First-principles data

formula  system  functional  remark  result
bare amorphous HfO₂ surface  HfCl4 adsorbed on a full inhibitor layer of aniline (bound by aniline → C6H6N* + H*; 1.7 per nm²), 1.19 nm² of surface per supercell  transition-state theory on r2SCAN+rVV10  not checked against measurements; one patch of a glass that a learned potential made; with estimated vibrations  Ea(molecular desorption, 250 °C) in the Arrhenius rate law 2.25 eV; log10 of the attempt frequency for molecular desorption in s⁻¹ at 250 °C 17.1; log10 of the rate constant for non-dissociative desorption in s⁻¹ at 150 °C -9.7; log10 of the rate constant for non-dissociative desorption in s⁻¹ at 250 °C -4.6; log10 of the rate constant for non-dissociative desorption in s⁻¹ at 350 °C -1.1
amorphous SiO₂ with 4.1 OH per 100 Å² of surface  MoCl5 adsorbed on a full inhibitor layer of phenol (bound by phenol + OH* → C6H5O* + H2O; 4.1 per nm²), 1.45 nm² of surface per supercell  transition-state theory on HSE06-D3(BJ)//r2SCAN+rVV10  not checked against measurements; one patch of a glass that a learned potential made; the slab has a lower form; with estimated vibrations  Ea(molecular desorption, 400 °C) in the Arrhenius rate law 0.64 eV; log10 of the rate constant for non-dissociative desorption in s⁻¹ at 250 °C 10.4; log10 of the rate constant for non-dissociative desorption in s⁻¹ at 400 °C 11.8; log10 of the rate constant for non-dissociative desorption in s⁻¹ at 550 °C 12.6
bare tungsten(110)  (cyclopentadienyl)tris(dimethylamido)zirconium adsorbed on a full inhibitor layer of (dimethylamino)trimethylsilane (bound by SiMe3(NMe2) → SiC5H14N* + ½ H2; 2.0 per nm²), less one molecule per cell,, 1.48 nm² of surface per supercell  transition-state theory on r2SCAN+rVV10  not checked against measurements; with estimated vibrations  Ea(molecular desorption, 250 °C) in the Arrhenius rate law 2.24 eV; log10 of the attempt frequency for molecular desorption in s⁻¹ at 250 °C 24.1; log10 of the rate constant for non-dissociative desorption in s⁻¹ at 150 °C -2.6; log10 of the rate constant for non-dissociative desorption in s⁻¹ at 250 °C 2.5; log10 of the rate constant for non-dissociative desorption in s⁻¹ at 350 °C 6.0
clean TiN (100) facet  bis(ethylcyclopentadienyl)ruthenium adsorbed on a full inhibitor layer of CF3C2H4SH (bound by CF3C2H4SH → C3H4SF3* + ½ H2; 5.6 per nm²), 1.78 nm² of surface per supercell  transition-state theory on r2SCAN+rVV10  not checked against measurements; with estimated vibrations  Ea(molecular desorption, 250 °C) in the Arrhenius rate law 0.58 eV; log10 of the attempt frequency for molecular desorption in s⁻¹ at 250 °C 18.2; log10 of the rate constant for non-dissociative desorption in s⁻¹ at 150 °C 11.3; log10 of the rate constant for non-dissociative desorption in s⁻¹ at 250 °C 12.7
bare copper(110)  MoO2Cl2 adsorbed on a full inhibitor layer of (dimethylamino)trimethylsilane (bound by SiMe3(NMe2) → SiC5H14N* + ½ H2; 1.9 per nm²), 1.08 nm² of surface per supercell  transition-state theory on r2SCAN+rVV10  not checked against measurements; with estimated vibrations  Ea(molecular desorption, 400 °C) in the Arrhenius rate law 1.67 eV; log10 of the attempt frequency for molecular desorption in s⁻¹ at 400 °C 17.2; log10 of the rate constant for non-dissociative desorption in s⁻¹ at 250 °C 1.0; log10 of the rate constant for non-dissociative desorption in s⁻¹ at 400 °C 4.6; log10 of the rate constant for non-dissociative desorption in s⁻¹ at 550 °C 6.9
amorphous Al₂O₃ slab terminated by 7.2 F per nm²  tricarbonyl(trimethylenemethane)ruthenium adsorbed on a full inhibitor layer of aniline (bound by aniline → aniline*; 0.9 per nm²), 1.11 nm² of surface per supercell  transition-state theory on HSE06-D3(BJ)//r2SCAN+rVV10  not checked against measurements; one patch of a glass that a learned potential made; the slab has a lower form; with estimated vibrations  Ea(molecular desorption, 250 °C) in the Arrhenius rate law 0.62 eV; log10 of the rate constant for non-dissociative desorption in s⁻¹ at 150 °C 10.2; log10 of the rate constant for non-dissociative desorption in s⁻¹ at 250 °C 11.6; log10 of the rate constant for non-dissociative desorption in s⁻¹ at 350 °C 12.5
bare cobalt(0001)  (1-ethyl-1,4-cyclohexadiene)(ethylbenzene)ruthenium adsorbed, 1.47 nm² of surface per supercell  transition-state theory on r2SCAN+rVV10  the adsorbed molecule has a nearly broken bond  Ea(molecular desorption, 250 °C) in the Arrhenius rate law 2.31 eV; log10 of the attempt frequency for molecular desorption in s⁻¹ at 250 °C 18.4; log10 of the rate constant for non-dissociative desorption in s⁻¹ at 150 °C -9.2; log10 of the rate constant for non-dissociative desorption in s⁻¹ at 250 °C -3.9; log10 of the rate constant for non-dissociative desorption in s⁻¹ at 350 °C -0.3; log10 of the rate constant for non-dissociative desorption in s⁻¹ at 450 °C 2.2
clean distorted cubic-phase TaN(100)  tetrakis(dimethylamido)hafnium adsorbed on a full inhibitor layer of 3-hexyne (bound by hexyne → C6H9* + ½ H2; 3.2 per nm²), less one molecule per cell,, 1.54 nm² of surface per supercell  transition-state theory on r2SCAN+rVV10  not checked against measurements; its electronic state is in doubt; the ideal slab's distortion is peculiar to this cell; with estimated vibrations  Ea(molecular desorption, 250 °C) in the Arrhenius rate law 1.00 eV; log10 of the attempt frequency for molecular desorption in s⁻¹ at 250 °C 19.1; log10 of the rate constant for non-dissociative desorption in s⁻¹ at 150 °C 7.2; log10 of the rate constant for non-dissociative desorption in s⁻¹ at 250 °C 9.5; log10 of the rate constant for non-dissociative desorption in s⁻¹ at 350 °C 11.0
amorphous MoO₃ with an OH density of 4.1 nm⁻², as a model of native Mo oxide  HfCl4 adsorbed on a full inhibitor layer of ethanol (bound by EtOH + OH* → C2H5O* + H2O; 3.4 per nm²), less one molecule per cell,, 1.46 nm² of surface per supercell  transition-state theory on r2SCAN+rVV10  not checked against measurements; one patch of a glass that a learned potential made; with estimated vibrations  Ea(molecular desorption, 250 °C) in the Arrhenius rate law 1.64 eV; log10 of the attempt frequency for molecular desorption in s⁻¹ at 250 °C 17.8; log10 of the rate constant for non-dissociative desorption in s⁻¹ at 150 °C -1.8; log10 of the rate constant for non-dissociative desorption in s⁻¹ at 250 °C 2.0; log10 of the rate constant for non-dissociative desorption in s⁻¹ at 350 °C 4.5
bare ruthenium(0001)  bis(ethylcyclopentadienyl)ruthenium adsorbed on a full inhibitor layer of pinacolborane (bound by HBpin → BC6H12O2* + ½ H2; 2.5 per nm²), less one molecule per cell,, 1.57 nm² of surface per supercell  transition-state theory on optB88-vdW//r2SCAN+rVV10  not checked against measurements; with estimated vibrations  Ea(molecular desorption, 250 °C) in the Arrhenius rate law 0.79 eV; log10 of the rate constant for non-dissociative desorption in s⁻¹ at 150 °C 9.1; log10 of the rate constant for non-dissociative desorption in s⁻¹ at 250 °C 10.9; log10 of the rate constant for non-dissociative desorption in s⁻¹ at 350 °C 12.1
Si₀.₅Ge₀.₅(100) with Si–Ge dimers each carrying OH on the Si and H on the Ge, the OH alternating sides along the row  bis(ethylcyclopentadienyl)ruthenium adsorbed, 1.22 nm² of surface per supercell  transition-state theory on rev-vdW-DF2//r2SCAN+rVV10  not checked against measurements; one random arrangement of the alloy  Ea(molecular desorption, 250 °C) in the Arrhenius rate law 0.78 eV; log10 of the rate constant for non-dissociative desorption in s⁻¹ at 150 °C 8.1; log10 of the rate constant for non-dissociative desorption in s⁻¹ at 250 °C 9.9; log10 of the rate constant for non-dissociative desorption in s⁻¹ at 350 °C 11.1; log10 of the rate constant for non-dissociative desorption in s⁻¹ at 450 °C 11.9
amorphous TiO2 with 4.1 OH per nm²  TiCl4 adsorbed on a full inhibitor layer of (dimethylamino)trimethylsilane (bound by SiMe3(NMe2) + H* → SiC3H9* + C2H7N; 3.4 per nm²), less one molecule per cell,, 1.46 nm² cell  transition-state theory on ωB97M-V//r2SCAN+rVV10  not checked against measurements; it binds more strongly between the inhibitors; one patch of a glass that a learned potential made; rates may be too high at low temperature; with estimated vibrations  Ea(molecular desorption, 250 °C) in the Arrhenius rate law 1.18 eV; log10 of the rate constant for non-dissociative desorption in s⁻¹ at 150 °C 4.0; log10 of the rate constant for non-dissociative desorption in s⁻¹ at 250 °C 6.7; log10 of the rate constant for non-dissociative desorption in s⁻¹ at 350 °C 8.5